Simulation summary

## rocksaline MgMoN2, +4.5% biaxial strain in the (10-10) plane
vdW-DF3-opt1 results
lowest optical phonon at the zone centre (negative if imaginary): 95.78 cm⁻¹

## GaMnNi2 (space group Fm-3m)
PET-OMat-S (machine-learned potential) results
lowest optical phonon at the zone centre (negative if imaginary): 159.4 cm⁻¹

## Pb4SSe2Te (space group Cm), +2% uniaxial strain along [001]
HSE06 results
lowest optical phonon at the zone centre (negative if imaginary): 24.25 cm⁻¹

## As2H3Li3 (space group Pm)
PET-OMat-S (machine-learned potential) results
lowest optical phonon at the zone centre (negative if imaginary): -206.9 cm⁻¹

## Cl2Cs2I2Sn (space group I4/mmm), +1.6% biaxial strain in the (100) plane
PET-OMAD-S+D3(BJ) (machine-learned potential) results
lowest optical phonon at the zone centre (negative if imaginary): 24.74 cm⁻¹

## Fe2Ge2La (space group I4/mmm)
LDA results
lowest optical phonon at the zone centre (negative if imaginary): 126.6 cm⁻¹

## NbPV (space group P-62m)
MACE-MPA-0 (machine-learned potential) results
lowest optical phonon at the zone centre (negative if imaginary): 152.6 cm⁻¹

## AgAuF6 (space group R-3)
PBEsol results
lowest optical phonon at the zone centre (negative if imaginary): 39.74 cm⁻¹

## CuIr2Rh2 (space group Cm), at 20 GPa
HSE06 results
lowest optical phonon at the zone centre (negative if imaginary): 166.2 cm⁻¹

## CdHe2TiF6 (space group Fm-3m)
r²SCAN results
lowest optical phonon at the zone centre (negative if imaginary): 39.69 cm⁻¹
mean electronic relative permittivity: 2.285
long-wavelength refractive index (mean over directions): 1.512
birefringence (extraordinary less ordinary index): 0.000

## CdHgZn2Se4 (space group Cm), +1% uniaxial strain along [100]
PBEsol results
lowest optical phonon at the zone centre (negative if imaginary): 24.29 cm⁻¹

## AuCuSc10 (space group I4/mmm)
r²SCAN results
lowest optical phonon at the zone centre (negative if imaginary): 50.91 cm⁻¹